Calculations on CdCo2Zr2 (P4/mbm, No. 127) with r²SCAN yield a ΔE_f of -0.21 eV atom⁻¹.
In experiments on Bi2Se3 (tetradymite, R-3m), the band gap is 0.27 eV (298 K). With r2SCAN+rVV10, we obtain for Bi2Se3 (P63/m, No. 176) a calculated energy gap of 1.24 eV.